Simulation summary

According to r2SCAN+rVV10, PtP2O6F2 (space group P-3, trigonal) has a shear modulus of 29.0 GPa, a Young's modulus of 68.4 GPa, a Poisson's ratio of 0.18, a volumetric mass density of 4.80 g cm⁻³, a bulk modulus under hydrostatic loading of 30.6 GPa and an A_U of 2.0.
At the r2SCAN+rVV10 level, Ba5PuS6 (space group C2/m) shows a shortest Pu–S bond length of 2.95 Å and a shortest Ba–S bond length of 3.13 Å.
According to r²SCAN, TlHPO3 (space group P21/c, monoclinic) has an electron effective mass perpendicular to the ab plane of 0.38 m_0, an electron effective mass along a of 1.4 m_0 and an electron m* (∥ b) of 3.4 m_0.
At the r²SCAN level, CuPt12Hf3 (space group P4/mmm, tetragonal) shows a reflectance (λ = 450 nm) of 58 %, a reflectance (λ = 550 nm) of 58 %, a reflectance (λ = 633 nm) of 60 % and a reflectance (λ = 650 nm) of 60 %.
At the r2SCAN+rVV10 level, MgIn2S4 (space group I-42m) shows a ratio of bulk modulus to shear modulus of 2.11, a longitudinal wave velocity of 4.07 km s⁻¹, a transverse sound velocity of 2.19 km s⁻¹, a mean sound velocity v_m of 2.45 km s⁻¹, a Θ_D of 250 K and a minimal lattice thermal conductivity (k_min) of 0.55 W m-1 K-1.
At the r²SCAN level, AlSr2Si2 (space group C2/m, monoclinic) shows a wavelength of the reflectance dip of 730 nm and a reflectivity at the dip wavelength of 33 %.
At the r2SCAN+U level, Sr4Fe3InO12 (space group Im-3m) shows a N(E_F) of 0.088 per eV per atom.
At the r²SCAN level, Co7La3C2 (space group R-3m, rhombohedral) shows a shortest Co–C bond length of 1.95 Å, a Co–Co nearest-neighbor distance of 2.49 Å and a shortest La–Co bond length of 2.88 Å.
At the r2SCAN shifted to the HSE06 gap level, Ba3TiNb4O15 (space group Pc) shows an energy at which direct absorption first reaches 1 per micrometre of 4.41 eV, a calculated onset–gap separation (E_onset − E_gap) of 0.71 eV, an energy at which direct absorption first reaches 10 per micrometre of 4.75 eV, an α_dir(589 nm) of 0.00 per μm and an ideal solar cell efficiency for a 0.5 μm thick absorber with direct absorption only of 0.0 %.
At the r²SCAN level, La2RhSi3 (space group P6/mmm) shows an electric field gradient V_zz at Rh of 15.8 ×10²¹ V/m², a rhodium electric field gradient (EFG) asymmetry parameter of 0.00, an electric field gradient V_zz at Si of 1.77 ×10²¹ V/m² and a silicon electric field gradient (EFG) asymmetry parameter of 0.89.
According to r²SCAN, Ga2Cu2MgLa (space group P-3m1, trigonal) has a Ga 4s electron count per atom (filled states) of 1.4, an occupied Ga 4s band center relative to the Fermi level of -6.37 eV, a Ga 4p electron count per atom (filled states) of 2.8 and an occupied Ga 4p band center relative to the Fermi level of -2.31 eV.
At the r²SCAN level, PdCaAs2 (space group Cmcm, orthorhombic) shows a spectral width of the hyperbolic regime of 0.00 eV and a mean ε2 over 800–2500 nm (interband only, no Drude term) of 28.
According to r²SCAN, MnCuSe2 (space group P-4m2, tetragonal) has a magnetization M of 1.0 Bohr magnetons per atom.
According to r²SCAN, PdLi4P2S8 (space group P-1, triclinic) has a V/N of 21 Å³/atom.
According to r²SCAN, La4CoGa (space group C2/c) has a V/N of 29 Å³/atom.
According to r2SCAN+rVV10, AcCeNa2Se4 (space group P2/m, monoclinic) has a heat of formation of -2.0 eV/atom.
According to r²SCAN, HoHg (space group Pm-3m) has a shear modulus of 30.6 GPa, a Young's modulus of 81.1 GPa, a Poisson's ratio of 0.32, a volumetric mass density of 12.3 g cm⁻³, a bulk modulus under hydrostatic loading of 77.2 GPa and an A_U of 0.64.
At the r²SCAN level, Rh5NiCr2 (space group I4/mmm, tetragonal) shows a real relative permittivity (n² − k²) at 633 nm of -12 and an ε_2 at 633 nm of 36.
According to r²SCAN, Cu3HfSi2 (space group C2/m, monoclinic) has an ε_2^inter(0.5 eV) of 58, an ε_2^inter(0.75 eV) of 36, an ε_2^inter(1 eV) of 27, an ε_2^inter(1.25 eV) of 22, an ε_2^inter(1.5 eV) of 22 and an ε_2^inter(2 eV) of 19.
At the r2SCAN+U level, Y2NiPdO6 (space group P21/c) shows a heat of formation of -2.5 eV/atom.
At the r2SCAN+rVV10 level, Rb6I3BrCl2 (space group C2/m, monoclinic) shows a mean Bader basin volume V_Bader of Rb of 29.9 Å3, a mean Bader basin volume V_Bader of I of 61.9 Å3, a mean Bader basin volume V_Bader of Br of 49.0 Å3 and a mean Bader basin volume V_Bader of Cl of 42.1 Å3.
According to r²SCAN, Sr3Rb3IO8 (space group R-3m, rhombohedral) has a heat of formation of -1.9 eV/atom.
At the HSE level, Sr2Ge2Se5 (space group P21/c, monoclinic) shows a calculated energy band gap of 2.1 eV.
At the r²SCAN level, CsAu(NH3) (space group C2/c) shows a bulk modulus of 14 GPa.
At the r²SCAN level, InAu2Sb (space group P-6m2, hexagonal) shows a ρλ along the worst axis of 15.9 ×10⁻¹⁶ Ω m².
At the r²SCAN level, ZnP (space group Pbca, orthorhombic) shows a P–P nearest-neighbor distance of 2.19 Å and a shortest Zn–P bond length of 2.37 Å.
According to r2SCAN+rVV10 shifted to the HSE06 gap, C3H4N9O3Rb (space group P-1, triclinic) has a long-wavelength index of refraction of 1.70, a high-frequency relative permittivity of 2.88, an index of refraction n for 589 nm light of 1.73, a long-wavelength Δn of 0.174, a Δn(589 nm) of 0.185 and an Abbe value of 28.
According to r²SCAN, Y4C2O (space group Imma, orthorhombic) has an average QTAIM charge of Y of 1.68 e, an average QTAIM charge of C of -2.29 e and an average QTAIM charge of O of -1.55 e.
According to r2SCAN+rVV10, GeSb4Se7 (space group P-3m1, trigonal) has an electron effective mass in the ab plane of 0.15 m_0 and a c-axis electron effective mass of 0.34 m_0.
According to r2SCAN+rVV10, Na2CeI6 (space group R-3) has a hole effective mass m_h* in the (001) plane of 3.7 m_0 and a m_h* (∥ c) of 1.4 m_0.
According to r²SCAN, Ru2SrAs2 (space group I4/mmm, tetragonal) has a wavelength of the reflectance dip of 610 nm and a reflectivity at the dip wavelength of 41 %.
At the r2SCAN+rVV10 level, GeSiAsP (space group P3m1, trigonal) shows a V/N of 22 Å³/atom.